Computed values

gallium aluminum phosphide (GaAl$_7$P$_8$) (P3m1, trigonal) by DD-PBE0 => computed widest gap near the Fermi level 2.470 eV, computed gap between filled and empty levels 2.470 eV
lanthanum iridium antimonide (LaIrSb) (P$\bar{6}$2m, hexagonal) by DFT (r2SCAN) => formation energy -0.92 eV/atom